[HSE] monoclinic O2Zr, silicon replacing zirconium adjacent to fluorine replacing oxygen (SiZr–FO), charge 0, spin 1/2, on the O site with 4 Zr at a mean 2.21 Å, about C1 symmetry, nucleus: O with 3 Zr at 2.07 to 2.15 Å, 2.85 Å from the atom with the most spin (remark: this charge is never the stable one): p contribution to the site's PAW-sphere spin magnetisation = 0.011 electrons
[HSE] monoclinic HfO2 (space group P21/c), lutetium replacing hafnium adjacent to carbon replacing oxygen (LuHf–CO), charge 0, spin 1/2, on the O site with 3 Hf at a mean 2.08 Å, about C1 symmetry, nucleus: O with 1 C at 1.47 Å and 3 Hf at 2.21 to 2.22 Å, 1.47 Å from the atom with the most spin: p contribution to the site's PAW-sphere spin magnetisation = 0.040 electrons
[HSE] alpha-Al2O3, platinum replacing aluminum (PtAl), charge 0, spin 1/2, about C1 symmetry, nucleus: O with 3 Al at 1.84 to 1.99 Å and 1 Pt at 2.00 Å, 2.0 Å from the atom with the most spin, mean of 2 alike: p contribution to the site's PAW-sphere spin magnetisation = 0.009 electrons
[HSE] GaN, iron replacing gallium adjacent to cadmium replacing gallium (FeGa–CdGa), charge -1, spin 5/2, about Cs symmetry, nucleus: N with 1 Fe at 1.90 Å, 2 Ga at 1.90 Å and 1 Cd at 2.19 Å, 1.9 Å from the atom with the most spin: p contribution to the site's PAW-sphere spin magnetisation = 0.137 electrons